DFT results

## amorphous InGaZnO4 (cooled at 270 K/ps), Ga atom (neighbours O at 1.84, 1.85, 1.99 and 2.10 Å; nearest metal In at 2.98 Å; 2.04 Å from the defect) with the most spin in its sphere at an O vacancy (charge +1; the missing O was bonded to 2 In and 1 Ga; nearest metals Ga at 2.0 Å, In at 2.3 Å, In at 2.6 Å, Zn at 2.8 Å and In at 3.1 Å)
HSE06 on r2SCAN geometries results
remark: a learned potential made the glass; this form is never the stable one in HSE06
l = 0 component of the spin population in the atom's PAW augmentation sphere: 0.045 electrons
on-site p spin magnetisation within the PAW radius: 0.041 electrons
d-projected spin population within the atomic PAW sphere: 0.006 electrons